1. the reaction CH3CH(CH3)OH* → CH3C(CH3)OH* + H* on Rh(111) precovered with 1.9 (EtCp) per nm², 1.57 nm² cell: r²SCAN+rVV10//rev-vdW-DF2 (remark: the same calculation in rev-vdW-DF2 missed its lab check on clean surfaces' barriers; the slab's lower magnetic state isn't used) activation energy from the adsorbed reactant 0.84 eV